Simulation summary

Calculations on Li2KF3 (Immm) with r2SCAN yield a Li capacity of the first oxidation step of 244 mAh/g and a theoretical Li capacity of the first reduction plateau of 244 mAh/g.
With r2SCAN, we obtain for HfLi2O3 (C2/m) a Li capacity of the first oxidation step of 223 mAh/g and a theoretical Li capacity of the first reduction plateau of 61 mAh/g.